First-principles data

trigonal ordered In0.5Al0.5N in P3m1 | GW (G0W0 from PBE) | calculated smallest direct gap: 1.793 eV; vs measured: In0.5Al0.5N (alloy, wurtzite, P63mc): optical gap 2.56 eV (film, sputtered on sapphire, degenerate n-type 10^20-10^21 cm-3, Burstein-Moss shifted)
bcc Ta | PBEsol | density of states within about 0.2 eV of the Fermi level: 1.300 states/eV per atom | mean Fermi velocity: 6.164 10⁵ m/s | shear modulus (Hill average): 73.63 GPa | Young's modulus (Hill average): 197.5 GPa | elastic constant C11: 286.9 GPa | elastic constant C12: 167.3 GPa; vs measured: shear modulus 69.2 GPa (bcc), Young's modulus 185.7 GPa (bcc, polycrystal, 298 K), C11 266.8 GPa (bcc, single crystal, 300 K, adiabatic), C12 154.5 GPa (bcc, 298 K)